DFT results

formula & system & functional & remark & shortest pseudocubic lattice parameter [angstrom] & pseudocubic lattice parameter b$_{pc}$, with a$_{pc}$ ≤ b$_{pc}$ ≤ c$_{pc}$ [angstrom] & length of the longest pseudocubic cell edge [angstrom] \\
\hline
O-deficient monoclinic ZrO$_{2}$ (P21/c) with 4.69% of O sites vacant and uncompensated & supercell of Zr$_{32}$O$_{61}$, σ$_{ij}$ = 0 for all components & LDA & not checked against measurements & 5.073 & 5.188 & 5.208 \\
non-polar orthorhombic (Pbcn) Hf0.5Zr0.5O2 with Ti on 6.25% of the cation sites & clamped to the polar phase's (001) plane at -3% biaxial strain, in its own lowest orientation, one quasi-random Hf15Zr15Ti2O64 cell & r2SCAN+rVV10 & not checked against measurements & 4.868 & 5.086 & 5.758 \\
tetragonal (P42/nmc) ZrO2 with Y on 6.25% of the cation sites and compensating vacancies on 1.56% of the O sites & clamped to the polar phase's (111) plane at +2% biaxial strain, in its own lowest orientation, one quasi-random Zr30Y2O63 cell & r2SCAN & not checked against measurements; the tetragonal cell is distorted, and is tetragonal only on average & 5.143 & 5.147 & 5.267 \\
chromium-doped tetragonal HfO$_{2}$ (space group P42/nmc) with Cr on 12.5% of its cation sites and compensating vacancies on 3.12% of its O sites & 0 GPa, Hf$_{28}$Cr$_{4}$O$_{62}$ quasirandom supercell, single configuration & r2SCAN & not checked against measurements; the tetragonal cell is distorted, and is tetragonal only on average & 5.038 & 5.077 & 5.127 \\
polar orthorhombic Hf$_{0.5}$Zr$_{0.5}$O$_{2}$ (space group 29) with cation-site Y at 6.25% and compensating O vacancies on 1.56% of the O sublattice & film constrained in plane to the (111) net of the polar phase, biaxially strained by +2%, own lowest-energy orientation, alloy modeled by one Hf$_{15}$Zr$_{15}$Y$_{2}$O$_{63}$ SQS & r2SCAN+rVV10 & not checked against measurements & 5.099 & 5.125 & 5.302 \\
W:HfO$_{2}$, monoclinic P21/c, with W on 12.5% and compensating vacancies on 6.25% of the cation sites & 0 GPa, Hf$_{26}$W$_{4}$O$_{64}$ quasirandom supercell, single configuration & LDA & not checked against measurements & 5.036 & 5.118 & 5.192 \\
Ca-doped antipolar orthorhombic Pbca Hf$_{0.5}$Zr$_{0.5}$O$_{2}$ with 3.12% Ca on the cation sites and 1.56% charge-compensating O vacancies on the O sites & film constrained in plane to the (111) net of the polar phase, biaxially strained by -1%, own lowest-energy orientation, alloy modeled by one Zr$_{16}$Hf$_{15}$CaO$_{63}$ SQS & LDA & not checked against measurements & 4.964 & 5.022 & 5.182 \\
tetragonal Hf$_{0.75}$Zr$_{0.25}$O$_{2}$ in P42/nmc with non-compensating O vacancies at 3.12% of the O sites & 0 GPa, Hf$_{24}$Zr$_{8}$O$_{62}$ quasirandom supercell, single configuration & r2SCAN+rVV10 & not checked against measurements & 5.048 & 5.054 & 5.170 \\
Ce-doped monoclinic ZrO$_{2}$ (P21/c) with 9.38% of cation sites substituted & 0 GPa, Zr$_{29}$Ce$_{3}$O$_{64}$ quasirandom supercell, single configuration & LDA & - & 5.132 & 5.208 & 5.276 \\
Sn-doped monoclinic HfO$_{2}$ (P21/c) with 37.5% of cation sites substituted & 0 GPa, Hf$_{20}$Sn$_{12}$O$_{64}$ quasirandom supercell, single configuration & PBEsol & not checked against measurements; the monoclinic phase is strongly distorted & 5.046 & 5.133 & 5.436 \\
P21/c Hf$_{0.5}$Zr$_{0.5}$O$_{2}$ with 3.12% of the cations replaced by In and 3.12% by Ta & 0 GPa, Hf$_{15}$Zr$_{15}$InTaO$_{64}$ quasirandom supercell, single configuration & r2SCAN+rVV10 & not checked against measurements & 5.106 & 5.205 & 5.271 \\
P21/c Hf$_{0.5}$Zr$_{0.5}$O$_{2}$ with 6.25% of the cations replaced by Ca and 6.25% by W & 0 GPa, Hf$_{14}$Zr$_{14}$Ca$_{2}$W$_{2}$O$_{64}$ quasirandom supercell, single configuration & LDA & not checked against measurements & 5.074 & 5.166 & 5.221 \\
monoclinic (P21/c) ZrO2 with Er on 18.8% of the cation sites and compensating vacancies on 4.69% of the O sites & stress-free, one quasi-random Zr26Er6O61 cell & LDA & not checked against measurements & 5.151 & 5.183 & 5.279 \\
barium-doped tetragonal Hf$_{0.5}$Zr$_{0.5}$O$_{2}$ (space group P42/nmc) with Ba on 6.25% of its cation sites and compensating vacancies on 3.12% of its O sites & film constrained in plane to the (111) net of the polar phase, biaxially strained by -2%, own lowest-energy orientation, alloy modeled by one Hf$_{15}$Zr$_{15}$Ba$_{2}$O$_{62}$ SQS & r2SCAN & not checked against measurements; the tetragonal cell is distorted, and is tetragonal only on average & 5.121 & 5.132 & 5.225 \\
barium-doped tetragonal Hf$_{0.5}$Zr$_{0.5}$O$_{2}$ (space group P42/nmc) with Ba on 6.25% of its cation sites and compensating vacancies on 3.12% of its O sites & 0 GPa, Hf$_{15}$Zr$_{15}$Ba$_{2}$O$_{62}$ quasirandom supercell, single configuration & r2SCAN+rVV10 & not checked against measurements; the tetragonal cell is distorted, and is tetragonal only on average & 5.116 & 5.137 & 5.197 \\
lanthanum–silicon co-doped tetragonal ZrO$_{2}$ (P42/nmc), on 12.5% and 6.25% of cation sites respectively, with 3.12% of O sites vacant as compensation & 0 GPa, Zr$_{26}$La$_{4}$Si$_{2}$O$_{62}$ quasirandom supercell, single configuration & r2SCAN & not checked against measurements; the tetragonal cell is distorted, and is tetragonal only on average & 5.166 & 5.213 & 5.223 \\
yttrium–silicon co-doped tetragonal ZrO$_{2}$ (P42/nmc), on 6.25% and 3.12% of cation sites respectively, with 1.56% of O sites vacant as compensation & 0 GPa, Zr$_{29}$Y$_{2}$SiO$_{63}$ quasirandom supercell, single configuration & HSE06 & not checked against measurements; the tetragonal cell is distorted, and is tetragonal only on average & 5.089 & 5.107 & 5.202 \\
tetragonal (P42/nmc) ZrO$_{2}$:Al,F with Al at a cation-site fraction of 3.12% and F at an anion-site fraction of 1.56% & 0 GPa, Zr$_{31}$AlO$_{63}$F quasirandom supercell, single configuration & PBEsol & not checked against measurements & 5.065 & 5.065 & 5.177 \\
nonpolar orthorhombic Pbcn polymorph of Hf$_{0.5}$Zr$_{0.5}$O$_{2}$ at an Sn cation fraction of 37.5% & 0 GPa, Sn$_{12}$Hf$_{10}$Zr$_{10}$O$_{64}$ quasirandom supercell, single configuration & r2SCAN & not checked against measurements & 4.891 & 5.220 & 5.725 \\
Ti-doped monoclinic ZrO$_{2}$ (P21/c) with 12.5% of cation sites substituted & film constrained in plane to the (111) net of the polar phase, biaxially strained by 0%, own lowest-energy orientation, alloy modeled by one Zr$_{28}$Ti$_{4}$O$_{64}$ SQS & LDA & not checked against measurements; the monoclinic phase is strongly distorted & 5.008 & 5.107 & 5.323 \\
antipolar orthorhombic ZrO$_{2}$ (space group Pbca) with substitutional tin at 6.25% of cation sites and charge-uncompensated vacancies at 1.56% of O sites & 0 GPa, Zr$_{30}$Sn$_{2}$O$_{63}$ quasirandom supercell, single configuration & PBEsol & not checked against measurements & 5.014 & 5.085 & 5.254 \\
tetragonal (P42/nmc) HfO2 with Y on 12.5% of the cation sites and compensating vacancies on 3.12% of the O sites, with the dopants clustered on neighbouring sites & supercell of Hf$_{28}$Y$_{4}$O$_{62}$, σ$_{ij}$ = 0 for all components & HSE06 & not checked against measurements; the tetragonal cell is distorted, and is tetragonal only on average & 5.093 & 5.116 & 5.186 \\
monoclinic (P21/c) Hf$_{0.5}$Zr$_{0.5}$O$_{2}$ with Ta on 6.25% of cation sites and N on 3.12% of anion sites & 0 GPa, Hf$_{15}$Zr$_{15}$Ta$_{2}$O$_{62}$N$_{2}$ quasirandom supercell, single configuration & PBEsol & not checked against measurements & 5.107 & 5.179 & 5.286 \\
polar orthorhombic (Pca21) ZrO2 & clamped to the polar phase's (001) plane at -1% biaxial strain, in its own lowest orientation & r2SCAN & not checked against measurements & 5.021 & 5.129 & 5.233 \\